Calculated properties

HfZrSi₂O₈ (No. 119) by r2SCAN meta-GGA (remark: doubtful: it includes the strain energy of another functional's geometry) => mixing energy relative to ZrSiO₄ and HfSiO₄ in the I41/amd structure 0.605 meV/atom